First-principles data

LDA predicts that the NiZrSi2 (001) surface (Cmcm) (5.7-Å-thick slab) (remark: doubtful: it includes the strain energy of another functional's geometry) has a surface energy of 1.9 J/m2.
r²SCAN gives a neutral C_{i} center in CrNb4ZrC6 (P2/m) (calculated in a cell of 24 atoms) (remark: not the ground state) a largest shift of a host atom of 0.332 Å.
HSE06 predicts that a sheet of CoBr2 (P-3m1) (2 layers) has an ionization potential of 7.4 eV.
mBEEF predicts that the AlAg2BSe4 (100) surface (I-4) (8.6-Å-thick slab) has an electron affinity of 4.5 eV.